| Formula | System | Functional | Remark | Adsorption energy penalty vs. the clean surface (positive = weaker binding) [eV] |
|---|---|---|---|---|
| H2O adsorbed on Mo(110) precovered with 1.1 PhMe per nm² | 1.75 nm² cell | RPBE//rev-vdW-DF2 | the same calculation in rev-vdW-DF2 missed its lab check on clean surfaces; the clean surface's cell may differ in width | 0.06 |